DFT results

formula & space group & functional & density of states within about 0.4 eV of the Fermi energy [states/eV per atom] \\
\hline
layered LiTiO2 & R-3m & GGA-PBE & 0.402 \\